First-principles data

ωB97M-V/SMD//B3LYP-D4 predicts that H3PO4-driven scission of the Ge–O bond of Ge(GeH3)(OH)2–OGeH3, a cluster model of native germanium oxide, in aqueous solution (3 added explicit waters, c(etchant) = 1 mol/L, along the associative path) (remark: this method missed its lab check; no saddle was found, so a constrained structure stands in for it) has a relative electronic energy of TS2 (Ge-O scission, separated reactants as zero) of -44.9 kJ/mol.